{"compound": "lithium yttrium aluminum silicide (LiYAlSi₂)", "space_group": "Imm2, No. 44", "system": "neutral Li vacancy defect, 35 atoms per supercell, pure elements as reference", "method": "GGA-PBE", "formation energy [eV]": 1.61}
{"compound": "orthorhombic tridymite (SiO₂)", "space_group": "C222₁, No. 20", "system": "(1 1 0) surface plane, film thickness 13.1 Å", "method": "GGA-PBEsol", "mean distance to the nearest neighbour [Å]": 1.590, "distance between the film's outermost nuclei [Å]": 11.78, "shortest distance between two atoms [Å]": 1.538}
{"compound": "AlPO₄", "space_group": "I4̄, No. 82", "system": "neutral Al-on-P antisite defect, biaxially strained by -1.5% in the (001) plane, supercell of 48 atoms, pure-element chemical potentials", "method": "MACE-MPA-0 (machine-learned potential)", "formation energy [eV]": 4.20}
{"compound": "PbPTe₃", "system": "P-site S in a sheet, substituted fraction x = 1/6", "method": "GGA-PBEsol", "work function [eV]": 4.38}
{"compound": "hafnium zirconium titanium oxide (Hf₂ZrTiO₈)", "space_group": "P4̄2m, No. 111", "system": "neutral Zr-on-Hf antisite defect, 24-atom supercell", "method": "HSE", "computed widest gap near the Fermi level [eV]": 5.145, "computed gap between filled and empty levels [eV]": 5.145}
{"compound": "manganese selenide (MnSe)", "space_group": "R3̄m, No. 166", "system": "neutral N at an interstitial site, 28-atom supercell", "method": "GGA-PBEsol", "largest shift of a host atom [Å]": 0.893}
{"compound": "MgPbCSe", "space_group": "R3m", "system": "neutral C-on-Se antisite, 28-atom cell", "method": "GGA-PBEsol", "mean outward shift of the defect site's first shell of neighbours [Å]": -0.410, "largest shift of a host atom [Å]": 0.495}
{"compound": "tungsten molybdenum carbide (WMoC)", "space_group": "Pnc2, No. 30", "method": "revPBE", "density of states within about 0.4 eV of the Fermi level [states/eV per atom]": 0.532}
{"compound": "rock-salt VC", "space_group": "Fm-3m", "system": "(001) surface, 10.4 Å film", "method": "GGA-PBE", "surface energy [J/m²]": 1.22, "measured": "VC (Fm-3m): mean surface energy 1.35 J/m²"}
{"compound": "Sn₃Ni₃TiZrHf", "space_group": "Cm, No. 8", "method": "GGA-PBE", "formation energy [eV per atom]": -0.61}
{"compound": "SnGe₂Si₇C₂", "space_group": "Cm, No. 8", "method": "PET-OMat-S (machine-learned potential)", "formation energy [eV per atom]": 0.28}
{"compound": "D019 SnMg₃(0001)", "system": "film thickness 5.2 Å", "method": "r²SCAN", "surface energy [J/m²]": 0.57}
{"compound": "Be2Zn4Te2SSe3", "space_group": "Cm", "method": "GGA-PBEsol", "mean electron effective mass [electron masses]": 0.17}
{"compound": "zinc blende SiSn", "method": "GGA-PBE", "formation energy [eV per atom]": 0.15}
{"compound": "LiAl5O8", "space_group": "Pmna", "method": "GGA-PBEsol", "volume [Å³ per atom]": 8.9}
{"compound": "InGaAlP3", "space_group": "Imm2", "method": "r²SCAN", "remark": "doubtful", "mean electron effective mass [electron masses]": 0.37}